Calculated properties

AtPb2Sb in R-3m | r²SCAN+rVV10 | R at λ = 450 nm 68 % | R at λ = 550 nm 60 % | R at λ = 633 nm 62 % | R at λ = 650 nm 61 %
Sr2Rh6As5 in I4/mmm | r²SCAN | R at λ = 450 nm 45 % | R at λ = 550 nm 49 % | R at λ = 633 nm 50 % | R at λ = 650 nm 50 %
ZrTiNi4 intermetallic in F-43m | r²SCAN | R at λ = 450 nm 56 % | R at λ = 550 nm 63 % | R at λ = 633 nm 69 % | R at λ = 650 nm 69 %
rubidium thallium antimonide Rb2TlSb2 in C2/m | r²SCAN+rVV10 | R at λ = 450 nm 33 % | R at λ = 550 nm 31 % | R at λ = 633 nm 29 % | R at λ = 650 nm 29 %
Rh6Zn5As in Immm | r²SCAN | R at λ = 450 nm 51 % | R at λ = 550 nm 53 % | R at λ = 633 nm 51 % | R at λ = 650 nm 50 %
TiIrPtAl in I-4m2 | r²SCAN | R at λ = 450 nm 54 % | R at λ = 550 nm 51 % | R at λ = 633 nm 51 % | R at λ = 650 nm 50 %
LaPd9In2 intermetallic in P4/mmm | r²SCAN | R at λ = 450 nm 53 % | R at λ = 550 nm 60 % | R at λ = 633 nm 55 % | R at λ = 650 nm 55 %
Sc2PtZn in Fm-3m | r²SCAN | R at λ = 450 nm 30 % | R at λ = 550 nm 28 % | R at λ = 633 nm 45 % | R at λ = 650 nm 49 %
Ba2MgIn2Bi4 in C2/m | r²SCAN+rVV10 | R at λ = 450 nm 47 % | R at λ = 550 nm 49 % | R at λ = 633 nm 47 % | R at λ = 650 nm 47 %
Hf4Ti3 intermetallic in P6_3/m | r²SCAN | R at λ = 450 nm 56 % | R at λ = 550 nm 60 % | R at λ = 633 nm 58 % | R at λ = 650 nm 57 %
Y2NiIr intermetallic in P2_1/m | r²SCAN | R at λ = 450 nm 56 % | R at λ = 550 nm 59 % | R at λ = 633 nm 59 % | R at λ = 650 nm 59 %
ScZr2Cu intermetallic in Immm | r²SCAN | R at λ = 450 nm 55 % | R at λ = 550 nm 55 % | R at λ = 633 nm 58 % | R at λ = 650 nm 59 %
CoTaTe2 in P21/c | r²SCAN+rVV10 | R at λ = 450 nm 43 % | R at λ = 550 nm 41 % | R at λ = 633 nm 43 % | R at λ = 650 nm 42 %
Sc3Au5 intermetallic in P4/mmm | r²SCAN | R at λ = 450 nm 44 % | R at λ = 550 nm 48 % | R at λ = 633 nm 43 % | R at λ = 650 nm 43 %
tantalum tungsten selenide TaWSe4 in P-6m2 | r²SCAN+rVV10 | R at λ = 450 nm 42 % | R at λ = 550 nm 33 % | R at λ = 633 nm 31 % | R at λ = 650 nm 31 %
tungsten molybdenum carbide WMoC2 in Imm2 | r²SCAN | R at λ = 450 nm 49 % | R at λ = 550 nm 47 % | R at λ = 633 nm 50 % | R at λ = 650 nm 50 %
Ta5Ga intermetallic in Cmmm | r²SCAN | R at λ = 450 nm 51 % | R at λ = 550 nm 56 % | R at λ = 633 nm 58 % | R at λ = 650 nm 58 %
Zr2NbSn intermetallic in P4/mmm | r²SCAN | R at λ = 450 nm 53 % | R at λ = 550 nm 55 % | R at λ = 633 nm 56 % | R at λ = 650 nm 56 %
magnesium vanadium germanide MgV6Ge6 in P6/mmm | r²SCAN | R at λ = 450 nm 44 % | R at λ = 550 nm 46 % | R at λ = 633 nm 48 % | R at λ = 650 nm 48 %
BaZnGa6 intermetallic in P4/mmm | r²SCAN | R at λ = 450 nm 62 % | R at λ = 550 nm 60 % | R at λ = 633 nm 61 % | R at λ = 650 nm 60 %
iron rhodium oxide Fe3RhO in Pm-3m | r²SCAN | R at λ = 450 nm 64 % | R at λ = 550 nm 52 % | R at λ = 633 nm 55 % | R at λ = 650 nm 55 %
Ni2PdCu intermetallic in P4/mmm | r²SCAN | R at λ = 450 nm 58 % | R at λ = 550 nm 63 % | R at λ = 633 nm 66 % | R at λ = 650 nm 67 %
yttrium iridium germanide Y2IrGe2 in C2/m | r²SCAN | R at λ = 450 nm 44 % | R at λ = 550 nm 44 % | R at λ = 633 nm 45 % | R at λ = 650 nm 45 %
MgCu2Au6 intermetallic in C2/m | r²SCAN | R at λ = 450 nm 51 % | R at λ = 550 nm 62 % | R at λ = 633 nm 81 % | R at λ = 650 nm 84 %